Formula; Case; Functional; Remark; Result
clean GaN(10-10) surface; "surface Ga atom (bonded to 3 N, and to F of the adsorbate; 0.1 Å below the adsorbate-free surface's top heavy atom; Ga-N 1.83 to 1.93 Å, Ga-adsorbate F 2.04 Å) beside intact adsorbed SiF4, adsorption density 1.01 nm⁻²"; HSE06 ΔSCF on r²SCAN+rVV10 geometries; "its lab check passed, but had no case like this; partly dissociated, with a bond stretched by over 18%"; core-level Ga 2p3/2 binding-energy shift (relative to the substrate's own line) 0.65 eV
a-InGaZnO4 functionalized with OH at 6.9 groups/nm²; "surface Ga atom (bonded to 4 O, and to O of the adsorbate; 1.1 Å below the adsorbate-free surface's top heavy atom) beside the adsorbed product of the step O-MoF5* + H2O → O-MoF4(OH)* + HF (earlier: MoF6 binds at O-H and loses F as HF), adsorption density 0.86 nm⁻²"; HSE06 ΔSCF on r²SCAN+rVV10 geometries; "its lab check passed, but had no case like this; one small patch, and a learned potential made the glass; the surface is metastable, as it has a lower form; the product may have lower forms"; core-level Ga 2p3/2 binding-energy shift (relative to the substrate's own line) 0.56 eV
β-Ga2O3 (010) surface without adsorbates; "surface Ga atom (bonded to 4 O; 1.8 Å below the adsorbate-free surface's top heavy atom) beside reacted Si2Cl6 (split into Cl4Si2 (on O) and 2 × Cl (on Ga)), adsorption density 0.73 nm⁻²"; r²SCAN ΔSCF on r²SCAN+rVV10 geometries; "its lab check passed, but had no case like this; the surface is metastable, as it has a lower form; other products may be lower"; "core-level Ga 2p3/2 binding-energy shift (relative to the substrate's own line) 0.87 eV; initial-state part of the Ga 2p3/2 shift (relative to the substrate's own line) 1.00 eV; final-state (screening) part of the Ga 2p3/2 shift (relative to the substrate's own line) -0.13 eV"
clean In0.5Ga0.5As(110) surface; "surface Ga atom (bonded to 3 As, and to N of the adsorbate; 0.6 Å below the adsorbate-free surface's top heavy atom) beside intact adsorbed aniline, adsorption density 0.69 nm⁻²"; PBEsol ΔSCF on r²SCAN+rVV10 geometries; "its lab check passed, but had no case like this; the alloy is an ordered stand-in"; core-level Ga 2p3/2 binding-energy shift (relative to the substrate's own line) 0.07 eV
OH-terminated α-cristobalite SiO2(101) bearing 4.9 single Si–OH groups per square nanometer; Ga atom (bonded to 3 C, and to O of the surface) of intact adsorbed Ga(tBu)3, adsorption density 0.61 nm⁻²; r²SCAN ΔSCF on r²SCAN+rVV10 geometries; not checked against measurements; "core-level Ga 2p3/2 binding-energy shift (relative to Ga bonded to 3 C in gaseous Ga(tBu)3) -1.05 eV; initial-state part of the Ga 2p3/2 shift (relative to Ga bonded to 3 C in gaseous Ga(tBu)3) -0.52 eV; final-state (screening) part of the Ga 2p3/2 shift (relative to Ga bonded to 3 C in gaseous Ga(tBu)3) -0.53 eV"